DFT results

[DFT (PBEsol)] Ge2SiN4 [Cc], -0.5% biaxial strain in the (001) plane: energy relative to the unstrained cell = 0.929 meV/atom, mean in-plane stress, positive in tension = -2.259 GPa
[MACE-MPA-0 (machine-learned potential)] trigonal InGa2As2Sb [#156], +2.4% uniaxial strain along [1-100]: energy relative to the unstrained cell = 2.558 meV/atom, uniaxial stress, positive in tension = 1.253 GPa
[r2SCAN meta-GGA] monoclinic CeHf3Si4 [#6], +0.5% uniaxial strain along [100]: energy relative to the unstrained cell = 0.294 meV/atom, uniaxial stress, positive in tension = 1.080 GPa
[DFT-LDA] Al3GaSb2As2 [Cmm2], +3.6% biaxial strain in the (001) plane: energy relative to the unstrained cell = 19.11 meV/atom, mean in-plane stress, positive in tension = 3.238 GPa
[PET-OMat-S (machine-learned potential)] Au3Cu3Sn2 [Amm2], +1.12% shear strain between [001] and [100] (remark: doubtful: it relaxed to a cell whose proportions differ from the given one's by over 8%): energy relative to the unstrained cell = 0.235 meV/atom, shear stress = 0.388 GPa
[MACE-MPA-0 (machine-learned potential)] Ba3P6N8O6 [P-3], +4.5% shear strain between [1-100] and [11-20]: energy relative to the unstrained cell = 5.952 meV/atom, shear stress = 3.182 GPa
[MEAM (force field)] MnFeNi6 [P4/mmm], -2.25% biaxial strain in the (110) plane, other dimensions held: energy relative to the unstrained cell = 16.13 meV/atom, mean in-plane stress, positive in tension = -10.81 GPa
[revPBE+D3] cuprite (dicopper oxide), +2.4% biaxial strain in the (111) plane: energy relative to the unstrained cell = -1.412 meV/atom, mean in-plane stress, positive in tension = -0.758 GPa
[SevenNet-l3i5 (machine-learned potential)] rhombohedral Ba2LaTaO6 [#148], +3% biaxial strain in the (0001) plane: energy relative to the unstrained cell = 18.83 meV/atom, mean in-plane stress, positive in tension = 5.976 GPa
[EAM (force field)] rhombohedral AgCuAl2 [#160], -2% biaxial strain in the (11-20) plane: energy relative to the unstrained cell = 6.571 meV/atom, mean in-plane stress, positive in tension = -3.332 GPa
[DFT (PBE)] monoclinic GaSc2AlB2N6 [#8], +2% uniaxial strain along [100], other dimensions held: energy relative to the unstrained cell = 2.926 meV/atom, uniaxial stress, positive in tension = 4.671 GPa
[Stillinger-Weber (force field)] monoclinic Cd8S4Se3Te [#6], +2% uniaxial strain along [001]: energy relative to the unstrained cell = 2.992 meV/atom, uniaxial stress, positive in tension = 1.790 GPa